- Hf1 Mo1 Si6 Ti1 (space group #3), scandium-on-titanium substitution (ScTi), 1 of 4 replaced: optPBE-vdW (remark: doubtful: it includes the strain energy of another functional's geometry) substitution energy E_sub 0.5 eV
- YInO3 (space group P63cm), Tl substituting for In, 1 in 6: DFT-HSE06 (remark: doubtful: it includes the strain energy of another functional's geometry) substitution energy E_sub 2.6 eV
- Al1 Ga4 N8 Sc1 Y2 (space group #38): rSCAN (remark: doubtful: it includes the strain energy of another functional's geometry) excess enthalpy over a mechanical mixture of Pmm2 YGa2AlN4 and Pmm2 YGa2ScN4 5.614 meV/atom
- In4BiSb3 (space group I4mm): DFT-PBEsol V/N 28 Å3/atom
- Mg2 O7 V2 (space group #15), neutral vanadium monovacancy (v_V), 44-atom cell, chemical potentials of the pure elements: r²SCAN+D3(BJ)-ATM (remark: doubtful: it includes the strain energy of another functional's geometry) formation energy E_f 12.6 eV
- K2NiF4-type Sr2RuO4, hydrogen-on-oxygen substitution (HO) (next to 1 Ru), 1 of 20 replaced: MACE-MPA-0 (machine-learned potential) substitution energy E_sub 3.0 eV
- F6 Hg2 Nb1 (space group #162), neutral fluorine monovacancy (VF), 27-atom cell, chemical potentials of the pure elements: DFT-HSE06 (remark: doubtful: it includes the strain energy of another functional's geometry) formation energy E_f 2.5 eV
- Cu2 Ni1 Sr1 (space group #160): rVV10 theoretical Eg 0.0 eV
- TiTaNbIr (space group F-43m), (110) surface, 13.4 Å film: DFT-r2SCAN surface energy 2.5 J/m^2
- As2 Ga1 K2 Li1 (space group #64), zinc-on-gallium substitution (ZnGa), 1 of 4 replaced: r²SCANh theoretical E_LUMO − E_HOMO 0.000 eV
- tetrataenite (NiFe), lead-on-nickel substitution (PbNi), 1 of 16 replaced: DFT-PBEsol (remark: doubtful) net spin magnetization integrated over the cell 49.62 μ_B
- Al1 Co1 Cu1 (space group #11): TM total magnetic moment per atom 0.5 μB per atom
- Ir3 La8 Se1 Te4 (space group #166), neutral interstitial lanthanum (La_i), 32-atom supercell: DFT-HSE06 electronic density of states near the Fermi level (within about 0.4 eV) 0.553 states/eV per atom
- AgCu2 (space group P3112), (11-20) surface, 8.4 Å film: DFT-r2SCAN average nearest-neighbor distance 2.539 angstrom, separation of the film's two opposite outermost atomic planes 7.619 angstrom, shortest interatomic distance 2.446 angstrom
- Hf3NbC2Si2 (space group P3m1), neutral Nb-on-Hf antisite (site 1 of 3), 32-atom cell: rSCAN electronic density of states near the Fermi level (within about 0.4 eV) 0.378 states/eV per atom
- ordered InAs0.4Sb0.6 (space group #8), neutral oxygen interstitial (O_i), 30-atom cell, chemical potentials of the pure elements: DFT-HSE06 (remark: doubtful: it includes the strain energy of another functional's geometry) formation energy E_f -0.8 eV
- HfZr3N4 (space group C2/m), C substituting for N (next to 1 Hf and 5 Zr), 6.25% C: DFT-r2SCAN electronic density of states near the Fermi level (within about 0.4 eV) 0.316 states/eV per atom
- Ag1 Ba2 I1 O6 (space group #148), bromine-on-iodine substitution (BrI), 1 of 4 replaced: PET-OMat-S+D3(BJ) (machine-learned potential) substitution energy E_sub 3.8 eV
- Ga4P2AsSb (space group Pm), Sn substituting for As, 1 in 4: rMS-RPBEl (remark: doubtful: it includes the strain energy of another functional's geometry) substitution energy E_sub 1.3 eV
- Ni1 Pb1 Th1(110) surface (space group #216), 7.0-Å-thick slab: DFT-PBEsol theoretical Eg 0.0 eV
- Fe5 Ni7(100) surface (space group #12), 15.8-Å-thick slab: DFT-r2SCAN electronic density of states near the Fermi level (within about 0.2 eV) 0.712 states/eV per atom, spin polarisation of the electronic states near the Fermi level -48.61 %, maximum site-projected spin moment 3.264 μ_B
- Rh1 Sb1 Se4, iodine-on-selenium substitution (ISe) (next to 1 Rh and 2 Sb) in a sheet, 1 of 24 replaced: DFT-r2SCAN work function Φ 5.0 eV
- kusachiite (Bi2CuO4), silicon-on-copper substitution (SiCu), 1 of 4 replaced: TASK (remark: not the ground state) net spin magnetization integrated over the cell 0.999 μ_B, maximum site-projected spin moment 0.467 μ_B
- SrAuSn2 (space group Cmcm), (001) surface, 9.3 Å film: v2-sregTM work function Φ 4.0 eV
- WIr2Rh (space group Amm2), neutral Rh-on-W antisite (site 2 of 2), 32-atom cell: DFT-PBEsol electronic density of states near the Fermi level (within about 0.4 eV) 0.748 states/eV per atom
- SrCo2GeP (space group I4mm): DFT-r2SCAN electronic density of states near the Fermi level (within about 0.2 eV) 0.462 states/eV per atom
- As1 Pt1 Sr1, (11-20)-oriented film, about 11 Å thick, orientation given in the ordered crystal's axes, with barium in place of the outermost strontium: MS1 work function Φ 3.2 eV
- Cu1 Ir1, (100)-oriented film, thickness ≈ 11 Å, indexed as {111} in the underlying cubic cell: DFT (LDA) electronic density of states near the Fermi level (within about 0.2 eV) 1.198 states/eV per atom
- Al1 Hf6 In3 Ti6 (space group #42): PET-OMAD-S (machine-learned potential) V/N 19 Å3/atom
- AuCuSn2 (space group P1): HISS electronic density of states near the Fermi level (within about 0.4 eV) 0.312 states/eV per atom
- Pt4 Sb1 Sr1 Zn1 (space group #2), neutral interstitial platinum (Pt_i), 42-atom cell, chemical potentials of the pure elements: DFT-HSE06 (remark: doubtful: it includes the strain energy of another functional's geometry) formation energy E_f 2.2 eV
- Ag6 Pd2 Pt1 (space group #12), gold-on-silver substitution (AuAg) (next to 8 Ag, 1 Pd and 3 Pt), 8.33% Au substitution: DFT-r2SCAN lattice parameter a 8.974 angstrom, b-axis length 4.063 angstrom, lattice parameter c 8.535 angstrom, average bond length at the dopant site (12 nearest neighbors) 2.863 angstrom, relative change in mean atomic volume 0.133 %